Simulation summary

At the DFT-PBEsol level, Al₃InO₆ in Cm shows a hole mass (harmonic mean over directions) of 2.829 m_e.